tetragonal Ag₂La₃In in P4/mmm by PBEsol (remark: doubtful: the average over energy may be far from the value at the Fermi level itself, and can even change the other way) → average DOS within approximately ±0.2 eV of the Fermi level 1.092 states/eV per atom